Computed values

hydroxylated (0001) surface of wurtzite ZnO with 5.6 bridging OH groups per nm², surface Zn atom (bonded to 4 O; 1.3 Å below the adsorbate-free surface's top heavy atom; one of 2 alike) beside the adsorbed product of the step O-ZnMe* + H2O → O-Zn(OH)* + CH4 (earlier: ZnMe2 binds at O-H and loses Me as CH4), coverage 0.92 × 10¹⁴ cm⁻² | r2SCAN ΔSCF on r2SCAN+rVV10 geometries (remark: its lab check passed, but had no case like this; the slab has an unscreened polarization field; the slab's own field lowers the top's lines by roughly 0.2 eV against the substrate's; its calibration, in a metal, may not carry over; the product may have lower forms) | Zn 2p3/2 binding energy (referenced to the vacuum level of the adsorbate-free surface, calibrated to one measured line): 1024.40 eV